Simulation summary

When orthorhombic PbPd6Bi [Cmmm] (P4/mmm site ordering) is calculated with HSE06, the DOS within ~0.4 eV of EF is 0.354 states/eV per atom.
When rhombohedral CuInSTe [R3m] is calculated with HSE06, the ΔHf is -0.41 eV/atom.